First-principles data

| Crystal | Case | Method | Remark | Quadrupole coupling C_Q of ²H [MHz] | Field-gradient asymmetry η |
|---|---|---|---|---|---|
| a-Ga-Zn-O (cation ratio Ga:Zn = 1:2) | H atom (of a hydroxyl; nearest O at 1.037 and 1.50 Å; its O has Ga at 1.88 Å (which has 4 O), Zn at 1.98 Å (4 O)) at interstitial H (charge +1; as a hydroxyl; nearest metals Ga at 2.3 Å, Zn at 2.4 Å, Ga at 2.4 Å, Ga at 2.6 Å and Zn at 2.7 Å) | DFT (r2SCAN) | such values missed their lab check, which had only other elements; a learned potential made the glass | 0.121 | 0.17 |